Simulation summary

Compound & Space group & Case & Method & Remark & Result \\
\hline
zirconia & Pca2_1 & magnesium at the zirconium position, atoms exchanged with reservoirs of the pure elements & rev-vdW-DF2 with HSE06 band edges & not checked against measurements & formation energy with Fermi level in mid gap 3.75 eV; most stable charge with Fermi level in mid gap -2 e \\
3R-molybdenum disulfide & R3m & nickel interstitial defect, atoms exchanged with reservoirs of the pure elements & r2SCAN+rVV10 with HSE06 band edges & a lower state may be missing; not checked against measurements & formation energy with Fermi level in mid gap 0.38 eV; most stable charge with Fermi level in mid gap 0.00 e \\
4H-silicon carbide & P6_3mc & lead at the carbon position, Wyckoff position 2b, coordinated by 4 Si at an average distance of 1.88 Å, chemical potentials referenced to the elemental phases (Δμ_i = 0) & hybrid DFT (HSE06) & not checked against measurements & formation energy with Fermi level in mid gap 9.57 eV; most stable charge with Fermi level in mid gap 0.00 e; formation energy with Fermi level at valence band top (charge +3) 7.63 eV; formation energy with Fermi level at valence band top (charge +2) 7.89 eV; formation energy with Fermi level at valence band top (charge +1) 8.50 eV; formation energy with Fermi level at valence band top (charge 0) 9.57 eV \\
alpha-As2Te3 & C2/m & P on Te's site, on the 4i site with 3 As neighbours at a mean 2.80 Å, with the pure elements as reservoirs & hybrid DFT (HSE06) & not checked against measurements & formation energy with Fermi level in mid gap 0.64 eV; most stable charge with Fermi level in mid gap -1 e; formation energy with Fermi level at valence band top (charge -1) 1.02 eV \\
bixbyite indium oxide & Ia-3 & carbon at the indium position, 24d Wyckoff site, 6-fold oxygen coordination, average distance 2.19 Å, chemical potentials equal to those of the pure elements & r2SCAN with HSE06 band edges & not checked against measurements & formation energy with Fermi level in mid gap 2.68 eV; most stable charge with Fermi level in mid gap 1 e \\
PZT 50/50 & R3m & phosphorus at the titanium position, atoms exchanged with reservoirs of the pure elements & hybrid DFT (HSE06) & a hybrid suits this metal reservoir poorly; not checked against measurements & formation energy with Fermi level in mid gap 4.91 eV; most stable charge with Fermi level in mid gap 1 e; formation energy with Fermi level at valence band top (charge +1) 2.95 eV; formation energy with Fermi level at valence band top (charge -1) 8.41 eV \\
arsenic triselenide & C2/m & tin at the arsenic position, Wyckoff position 4i, 6-fold coordinated by Se at 2.68 Å on average, Δμ_i = 0 for all elements (elemental references) & r2SCAN+rVV10 with HSE06 band edges & not checked against measurements & formation energy with Fermi level in mid gap -0.65 eV; most stable charge with Fermi level in mid gap 1 e \\
zinc-blende indium antimonide & F-43m & iron at the indium position, atoms exchanged with reservoirs of the pure elements & r2SCAN+rVV10 with HSE06 band edges & an unsure finite-size correction; not checked against measurements & formation energy with Fermi level in mid gap 1.74 eV; most stable charge with Fermi level in mid gap 0.00 e \\
beta-silicon nitride & P6_3/m & selenium at the nitrogen position, substitutional on Wyckoff site 2c, surrounded by 3 silicon atoms at a mean 1.73 Å, atoms taken from and returned to the pure elements & r2SCAN with HSE06 band edges & not converged with the cell's size; not checked against measurements & formation energy with Fermi level in mid gap 6.00 eV; most stable charge with Fermi level in mid gap 1 e \\
boron carbide & Cm & oxygen at the carbon position, at the 2a Wyckoff position, CN = 4 (B), d_avg = 1.56 Å, Δμ_i = 0 for all exchanged species, referenced to the pure elements & r2SCAN with HSE06 band edges & not checked against measurements & formation energy with Fermi level in mid gap -1.56 eV; most stable charge with Fermi level in mid gap 0.00 e \\
cubic SrTiO3 & Pm-3m & interstitial Co, with the pure elements as reservoirs & r2SCAN with HSE06 band edges & a lower state may be missing; not checked against measurements & formation energy with Fermi level in mid gap 1.58 eV; most stable charge with Fermi level in mid gap 2 e \\
ferroelectric lithium tantalate & R3c & zirconium at the lithium position, atoms exchanged with reservoirs of the pure elements & hybrid DFT (HSE06) & a hybrid suits this metal reservoir poorly; not checked against measurements & formation energy with Fermi level in mid gap -4.59 eV; most stable charge with Fermi level in mid gap 3 e; formation energy with Fermi level at valence band top (charge +3) -12.82 eV; formation energy with Fermi level at valence band top (charge +1) -2.97 eV \\
zinc-blende GeSi & - & aluminum at the germanium position, atoms exchanged with reservoirs of the pure elements & r2SCAN with HSE06 band edges & not checked against measurements & formation energy with Fermi level in mid gap 0.51 eV; most stable charge with Fermi level in mid gap -1 e \\
germanium-I & - & fluorine interstitial defect, atoms exchanged with reservoirs of the pure elements & rev-vdW-DF2 with HSE06 band edges & an unsure finite-size correction; a lower state may be missing; not checked against measurements & formation energy with Fermi level in mid gap -2.11 eV; most stable charge with Fermi level in mid gap -1 e \\
m-hafnium oxide & - & copper interstitial defect, atoms exchanged with reservoirs of the pure elements & rev-vdW-DF2 with HSE06 band edges & a lower state may be missing; not checked against measurements & formation energy with Fermi level in mid gap 2.57 eV; most stable charge with Fermi level in mid gap 1 e \\
CdI2-type hafnium disulfide & - & sodium interstitial defect, atoms exchanged with reservoirs of the pure elements & hybrid DFT (HSE06) & a lower state may be missing; not checked against measurements & formation energy with Fermi level in mid gap -1.79 eV; most stable charge with Fermi level in mid gap 1 e; formation energy with Fermi level at valence band top (charge +1) -2.71 eV \\